Calculated properties

compound & symmetry & theory & remark & ΔEf [eV/atom] \\
\hline
trigonal Ga₂In₂As₃Sb & No. 156 & AM05 & - & -0.19 \\
monoclinic Nb₂Sn₃S₁₀ & No. 12 & HSE06+D3(BJ) & doubtful: it includes the strain energy of another functional's geometry & -0.78 \\